First-principles data

MoAgAsO₆ [No. 163]; hybrid DFT (HSE06); calculated electronic band gap 1.02 eV
MoNi3 [Pmmn]; DFT (r2SCAN); ħω_p (intraband, unscreened) 3.89 eV; lowest of the three principal unscreened plasma energies 2.37 eV; position of the lowest plasmon resonance 9.83 eV; solar energy absorption of an opaque layer 35 %; T_vis of a 10 nm film 8 %; hyperbolic bandwidth 0.00 eV
Hf₃C₂As [No. 194]; DFT (r2SCAN); orbital-resolved DOS at EF for Hf 5d (eV⁻¹ per Hf atom) 0.41; orbital-resolved DOS at EF for C 2p (eV⁻¹ per C atom) 0.084; orbital-resolved DOS at EF for As 4s (eV⁻¹ per As atom) 0.011; orbital-resolved DOS at EF for As 4p (eV⁻¹ per As atom) 0.26
Cu₂Pd₅La₂ [No. 123]; DFT (r2SCAN); real part of the dielectric constant at a wavelength of 633 nm 4.6; imaginary relative permittivity (2nk) at 633 nm 19
RhAlBiO₆ [No. 163]; DFT (r2SCAN); magnetic moment 0.11 μ_B/atom
Sc₃SeS₂ [No. 71]; DFT (r2SCAN); EFG Vzz (Se) -3.33 ×10²¹ V/m²; quadrupole asymmetry parameter for selenium 0.82; EFG Vzz (S) 0.68 ×10²¹ V/m²; quadrupole asymmetry parameter for sulfur 0.42; S NQCC (absolute value) 1.15 MHz; frequency of the uppermost S NQR line 0.589 MHz
Ti₂Zr₄C₃Sb₃ [No. 15]; DFT (r2SCAN); density of states at the Fermi level with spin-orbit coupling 0.53 per eV per atom
Ca2Rh2Si [C2/c]; DFT (r2SCAN); 11 component of the elastic stiffness tensor in Voigt notation 115 GPa; 12 component of the elastic stiffness tensor in Voigt notation 62.6 GPa; 13 component of the elastic stiffness tensor in Voigt notation 64.4 GPa; 22 component of the elastic stiffness tensor in Voigt notation 104 GPa; 23 component of the elastic stiffness tensor in Voigt notation 58.8 GPa; 33 component of the elastic stiffness tensor in Voigt notation 136 GPa